Computed values

DFT-HSE06 run on wurtzite GaN (P63mc), Au on Ga's site, charge 0, spin 1, about Cs symmetry, nucleus: Ga with 4 N at 1.93 to 1.95 Å, 3.34 Å from the atom with the most spin (remark: the ground state is unsure; the isotropic part lacks core polarization) finished: ⁶⁹Ga principal hyperfine coupling constant (smallest in magnitude) = -20.7 MHz, intermediate-magnitude principal value of the ⁶⁹Ga hyperfine tensor = -22.6 MHz, gallium-69 hyperfine parameter along the principal axis of strongest coupling = -24.0 MHz
DFT-HSE06 run on beta-gallium sesquioxide, Cl–C complex (ClO–CO), charge 0, spin 1/2, on the O site with 3 Ga at a mean 1.91 Å and the O site with 4 Ga at a mean 2.01 Å, about Cs symmetry, nucleus: Ga with 3 O at 1.84 to 1.88 Å and 1 C at 1.91 Å, 1.91 Å from the atom with the most spin (remark: this charge is never the stable one; the isotropic part lacks core polarization) finished: ⁶⁹Ga principal hyperfine coupling constant (smallest in magnitude) = -115 MHz, intermediate-magnitude principal value of the ⁶⁹Ga hyperfine tensor = -134 MHz, gallium-69 hyperfine parameter along the principal axis of strongest coupling = -136 MHz